1. CdSnSe2, atomically thin sheet: vdW-DF-cx calculated band gap E_g 1.49 eV